Crystal & Case & Method & Remark & Result \\
\hline
Hf-doped Cu(111) (one substitutional dopant, site 4.1 Å below the surface) & - & RPBE on rescaled rev-vdW-DF2 geometries & the same calculation in rev-vdW-DF2 missed its lab check on pure metals & formation energy of substitutional Hf on the Cu site (referenced to the elemental solids) 0.27 eV \\
Cl in place of one Si atom 3.1 Å below the Si-terminated C54-TiSi2(111) surface & axes a < b < c & BEEF-vdW on rescaled rev-vdW-DF2 geometries & the same calculation in rev-vdW-DF2 missed its lab check on pure metals; the clean surface is partly reconstructed & substitution energy of Cl for Si (Cl referenced to gas-phase HCl minus ½ H$_{2}$, Si to solid Si) 2.34 eV; E$_{segr}$ from a like site at 4.4 Å depth to this site (negative if exothermic) -0.05 eV \\
Cu_Ni in NiAl(110) (Al/Ni-terminated, site depth 2.1 Å) & - & rev-vdW-DF2 & this method missed its lab check on pure metals & E$_{sub}$ (Cu from Cu(s), Ni to FM Ni(s)) 0.77 eV; E$_{segr}$ from a like site at 4.2 Å depth to this site (negative if exothermic) -0.08 eV \\
B-doped Ru(0001) (one substitutional dopant, site 4.2 Å below the surface) & - & RPBE on rescaled rev-vdW-DF2 geometries & the same calculation in rev-vdW-DF2 missed its lab check on pure metals & E$_{form}$(B_Ru) with respect to BH$_{3}$(g) − 3/2 H$_{2}$(g) and solid Ru 1.13 eV \\